MnP-type PdSi (Pnma) was studied in r2SCAN, intrinsic part, bands filled at 300 K, where its r2SCAN spin Hall conductivity with spin polarization parallel to the spin current equals 48 ħ/e S/cm and its r2SCAN SHC equals 72 ħ/e S/cm. Within DD-RSH-CAM with spin-orbit coupling, monoclinic CaS2Se2Y2 (P2/m) is found to have a theoretical lowest direct band-to-band transition energy minus band gap in DD-RSH-CAM of 0.00 eV. triclinic chromium zirconium oxide CrZr2O6 (P-1) was studied in Boltzmann equation in r2SCAN+U (remark: without scattering by spins), where its lattice thermal conductivity anisotropy κ_max/κ_min at 300 K (r2SCAN+U, BTE) equals 1.49, its minimum over directions of the lattice thermal conductivity κl at 300 K from Boltzmann transport using r2SCAN with a Hubbard U correction equals 6.92 W/(m·K) and its average lattice thermal conductivity at 300 K (r2SCAN+U) equals 8.78 W/(m·K). Within r2SCAN+rVV10, the triclinic Cu2GeS2Te2Zn (1 0 -1) surface (P1) is found to have a specific surface energy of 0.55 J m-2. Within Boltzmann equation in r2SCAN, DySbO4 (P-1) is found to have a fractional contribution of intermode tunnelling to κph at T = 300 K from the phonon Boltzmann equation in r2SCAN of 6.84 %, a max-to-min anisotropy ratio of the phonon thermal conductivity at 300 K from r²SCAN BTE calculations of 1.53, a lowest directional κL at 300 K (r2SCAN, phonon BTE) of 3.95 W/(m·K), a mean phonon Γ/ω at 300 K (r2SCAN BTE) of 1.48 % and an orientationally averaged κ_lat at 300 K from r2SCAN of 5.28 W/(m·K). orthorhombic intermetallic SrRh2Ga5 (Immm) was studied in r2SCAN, where its total magnetic moment per atom equals 0.00 μB/atom. orthorhombic mercury gallium selenide HgGa2Se3 (Pmma) was studied in r2SCAN, where its total magnetic moment per atom equals 0.00 μB/atom. Within r2SCAN, monoclinic intermetallic Ni3Sn4 (C2/m) is found to have a ⟨ε2^inter⟩ (λ = 800–2500 nm) of 36.6, a mean absorption cross section per unit volume of a small sphere in water at wavelengths from 700 to 1350 nm of 4.9 μm² per μm³ and a mean absorption cross section per unit volume of a small sphere in water at wavelengths from 400 to 700 nm of 13.3 μm² per μm³. MgGaAlTe4 (I-4) was studied in r2SCAN, where its density ρ equals 4.57 g cm⁻³, its E_compound − E_competing phases equals 1 meV per atom and its cohesive energy per atom equals 3.12 eV per atom. Within HSE06, orthorhombic Al2F2O4Sn (Pnma) is found to have an average volume per atom of 11.2 Å³/atom. orthorhombic strontium indium phosphide Sr3In2P4 (Pnnm) was studied in r2SCAN, where its r2SCAN-BTE phonon thermal conductivity at 300 K, maximised over all directions equals 4.51 W/(m·K). orthorhombic cobalt platinum oxide CoPt3O6 (Cmmm) (transition: Néel) was studied in HSE06 fit to orders, Monte Carlo, where its Néel point from a fit to magnetic orders with the HSE06 hybrid functional equals 4 K. Within HSE06, La3Ga3Al2SnO14 (P321) is found to have a theoretical direct gap Eg^dir of 5.65 eV. monoclinic MgO4Te (P2/c) was studied in Boltzmann equation in r2SCAN, where its fractional contribution of intermode tunnelling to κph at T = 300 K from the phonon Boltzmann equation in r2SCAN equals 2.00 %, its max-to-min anisotropy ratio of the phonon thermal conductivity at 300 K from r²SCAN BTE calculations equals 1.65, its lowest directional κL at 300 K (r2SCAN, phonon BTE) equals 10.31 W/(m·K), its mean phonon Γ/ω at 300 K (r2SCAN BTE) equals 1.00 % and its orientationally averaged κ_lat at 300 K from r2SCAN equals 12.6 W/(m·K). Within Meep, on r2SCAN, orthorhombic hafnium gallium nitride Hf4GaN2 (Cmcm) (gap: HSE06) is found to have a reticle-induced offset in best focus between two pitches of 5.5 nm and an image contrast of the mask's dense lines of 97.5 %. CuGa2AsTe2 (I-4m2) was studied in HSE06, where its total magnetic moment per atom equals 0.00 μB/atom.